## a-Si₂N₂O surface with 1.7 NH₂ nm⁻², 3.4 OH nm⁻² and 3.4 NH nm⁻², SnCl4 adsorbed, 1.18 nm² supercell
transition-state theory on r2SCAN+rVV10 results
remark: not checked against measurements; one patch of a glass that a learned potential made; the slab has a lower form
Arrhenius activation energy of molecular desorption (250 °C): 1.26 eV
log10 of the prefactor of molecular desorption in s⁻¹ (250 °C): 18.4
log10 of the rate constant of molecular desorption in s⁻¹ (150 °C): 3.3
log10 of the rate constant of molecular desorption in s⁻¹ (250 °C): 6.2
log10 of the rate constant of molecular desorption in s⁻¹ (350 °C): 8.2
log10 of the rate constant of molecular desorption in s⁻¹ (450 °C): 9.5